hybrid DFT (HSE06) gives TiZrMo2Si2 (I4mm) a DOS near E_F (about ±0.2 eV) of 0.391 states/eV per atom.